At the r²SCAN level, MnP-type IrSi shows a computed band gap of 0.00 eV.